Calculated properties

| Crystal | System | Functional | Remark | Result |
|---|---|---|---|---|
| gas-phase reaction Al(CH3)2Cl → Al(CH2)Cl + CH4 | - | rev-vdW-DF2//PBE0-D3(BJ) | not checked against measurements | reaction enthalpy at 298 K 267.7 kJ/mol |
| Ruddlesden-Popper Sr2HfO4 | stress-free, space group P42/ncm, the ideal Ruddlesden-Popper cell's axes a ≤ b | r2SCAN+rVV10 | - | lattice constant a 4.103 Å; lattice constant b 4.103 Å; lattice constant c 12.545 Å; volume per formula unit 105.59 Å³ |
| gaseous SbH2Br | name: bromodihydridoantimony | CCSD(T)//ωB97X-D3(BJ) | not checked against measurements | vertical ionization energy 9.68 eV; adiabatic ionization energy (the cation is rearranged) 9.14 eV; vertical electron affinity 0.22 eV; adiabatic electron affinity 1.09 eV; anion vertical detachment energy 1.94 eV |
| reaction Ta(CH3O)* + H* → Ta* + CH3OH* on N-terminated ε-TaN(10-11) | - | rev-vdW-DF2 | this method missed its lab check; only an estimate, as no saddle converged | activation barrier from the separately adsorbed reactants 3.12 eV |
| Mg replacing Ni at a (110) twin boundary in NiSi (MnP-type) | 1.47 solutes per nm² of boundary | RPBE | not checked against measurements | segregation energy from the same sort of site in bulk NiSi (negative if bound) (most stable site) -0.77 eV |
| a-InGaZnO4 cooled at a rate of 270 × 10¹² K/s | In atom (with a share of the trapped electrons; neighbours O at 2.09, 2.16, 2.18 and 2.19 Å; nearest metal Ga at 2.88 Å; 1.9 Å from the defect) at an O vacancy (charge 0; the missing O was bonded to 2 In, 1 Ga and 1 Zn; nearest metals Ga at 1.6 Å, In at 1.9 Å, Zn at 2.0 Å, In at 2.3 Å and In at 3.6 Å) | LAK on r2SCAN geometries | such values missed their lab check, which had only other elements; a learned potential made the glass | quadrupole coupling C_Q of ¹¹⁵In 139 MHz; field-gradient asymmetry η 0.83 |
| the bcc Mo(110) / AlAu2-terminated P21/m AuAl(101) junction | listed from the bottom up, matched at 13:3 surface cells, strained by up to 1.7%, each crystal's close-packed rows turned from the last one's by 6° | RPBE | the same calculation in r2SCAN missed its lab check; an idealized interface; a lower structure may exist | work of adhesion (between the lower Mo and the upper AuAl) 2.38 J/m² |
| SiMeCl3 adsorbed on Ru(0001), with a quarter layer of O in hcp hollows (2×2) | coverage 0.99 per nm², reacted: split into SiCH3Cl (on O and Ru) and 2 × Cl (on Ru), 2 Si-Cl bonds opened | vdW-DF2 | not checked against measurements; other products may be lower | reactive adsorption energy from the gas (negative if exothermic) -1.40 eV |
| the transition state of the gas-phase reaction Si(OCH3)3(CH2CH2CH3) + Si(OH)(NH2)3 → Si(NH2)3(OSi(OCH3)2(CH2CH2CH3)) + CH3OH | singlet path; second reactant: a molecular model of a silanol on nitride; surface modeled: silicon nitride | ωB97X-D3(BJ) | - | magnitude of the imaginary frequency 813 cm-1; total Hirshfeld charge on the first reactant's atoms 0.04 e |
| gas-phase dissociation ZrF4(NCMe)⁺ (rearranged) → ZrF4 + MeCN⁺ | NCMe: acetonitrile | ωB97M-V//ωB97X-D3(BJ) | not checked against measurements | dissociation energy at 0 K 1.60 eV |
| Rh(110) with one Rh atom 4.0 Å below the surface replaced by Cu | - | r2SCAN+rVV10 on rescaled rev-vdW-DF2 geometries | the same calculation in rev-vdW-DF2 missed its lab check on pure metals | substitution energy (Cu taken from solid Cu, Rh returned to solid Rh) 0.26 eV; segregation energy (from the like site 5.2 Å deep, negative if this site is favored) 0.00 eV |
| Ni at the Σ9 (221)[1-10] symmetric tilt grain boundary in fcc Cu | one solute atom per 0.77 nm² | r²SCAN | this method missed its lab check | segregation energy from a substitutional site in bulk Cu (negative if bound) (most stable site) 0.00 eV |